First-principles data

crystal & symmetry & measured & functional & enthalpy of formation [eV atom⁻¹] \\
\hline
As1 Se1 Th1 & P21/c & - & DFT (r2SCAN) & -1.64 \\
C1 K1 N1 & Imm2 & C1 K1 N1 (Fm-3m): formation enthalpy -113 kJ/mol (298 K) & r2SCAN+rVV10 & -0.38 \\
K1 Mo1 O6 V1 & P1 & - & r2SCAN+rVV10 & -2.33 \\
Ag1 Cl2 Rb3 & P-62m & - & DFT-PBE & -1.26 \\
Co2 Li1 Se2 & Cmcm & - & DFT (r2SCAN) & -0.31 \\
O2 Zr1 & P42/nmc & O2 Zr1 (monoclinic, P21/c): formation enthalpy -1100.6 kJ/mol (298 K) & DFT (r2SCAN) & -3.71 \\
Ca1 H4 O6 & P-1 & - & DFT (r2SCAN) & -0.93 \\
Au2 Br2 Cd5 I10 & C2 & - & DFT-PBE & -0.54 \\